Simulation summary

compound  space group  theory  remark  heat of formation [eV per atom]
A15 Mo3Sn  No. 223  r2SCAN meta-GGA  -  0.1
Ca2FeO3Cl  P4/nmm  optB88-vdW  doubtful: it includes the strain energy of another functional's geometry  -2.7
C16H12O2Se9  No. 2  rVV10  -  0.1
ordered Cs0.75Na0.25Te  No. 71  DFT (PBEsol)  -  -0.8
TiNbCo2Cu  No. 136  DFT (PBEsol)  -  -0.2
Sc6PSb5  No. 12  vdW-DF-C09  doubtful: it includes the strain energy of another functional's geometry  -1.1
BaHgZn2  R3m  RPA@r2SCAN  -  -0.2
Ce2CuRuSi2  No. 115  r2SCAN meta-GGA  doubtful: the cell isn't fully relaxed  -0.6